First-principles data

Within HISS, O vacancy near the amorphous HfO2/amorphous In2O3 interface (site with 1 Hf and 2 In neighbors in amorphous In2O3, 0.5 Å away from interface 2) (remark: one site in one model; shallow levels aren't counted; a nearby site is lower; a lower state of another sort isn't counted; a lower structure may be missing) is found to have a q for E_VBM ≤ EF ≤ E_CBM in a-In2O3 of 2 e.